Calculated properties

Sc4PAsBiSb (P2/m, monoclinic) by MACE-MPA-0 (machine-learned potential) → enthalpy of formation -1.10 eV/atom
Zn2Mg2S3O (Cm, monoclinic) by r2SCAN → average volume per atom 18.3 Å³/atom
Re2WTaP4 (Fmm2, orthorhombic) by PBEsol → bulk modulus B 250 GPa
CdBeSe2 (Cm, monoclinic), at 1.5 GPa by HSE12 → calculated band gap 2.84 eV
B6As3PSb2 (P1, triclinic) by r2SCAN → ε∞ (isotropic average) 9.956, directionally averaged long-wavelength refractive index 3.155
YCdKF6 (P312, trigonal) by PET-MAD-S 1.6 (machine-learned potential) (remark: without LO-TO splitting) → highest phonon wavenumber at q = 0 (without LO–TO splitting) 450 cm-1
InGeCrF6 (P3, trigonal), on the lattice of InSnCrF6 by HSE06 → net spin moment 0.33 μB/atom
Ga2SeTe2 (R-3m, rhombohedral) by optPBE-vdW → enthalpy of formation -0.22 eV/atom
InNaBa2 (Fm-3m, cubic) by PET-OMAD-S (machine-learned potential) (remark: without LO-TO splitting) → highest phonon wavenumber at q = 0 (without LO–TO splitting) 123 cm-1
Cs3KLi2P2 (Pm), +1.12% shear strain between [001] and [010] by r2SCAN → ⟨dNN⟩ 2.999 Å, minimum distance from Cs to its nearest neighbors 3.575 Å, largest Cs–ligand distance in the first coordination shell 4.641 Å
Al2VHf3C2 (P3m1, trigonal) by PBEsol → arithmetic mean of the Voigt and Reuss shear moduli 106.1 GPa, modulus of elasticity (Hill average) 255.6 GPa, elastic constant C11 276.4 GPa, elastic constant C12 57.39 GPa, elastic constant C13 92.36 GPa, elastic constant C33 262.0 GPa
IrCuY2 (P4/mmm, tetragonal) by PET-OMAD-S (machine-learned potential) → aggregate shear-wave velocity VS 2.094 km s⁻¹, elastic-constant Debye temperature TD 259.2 K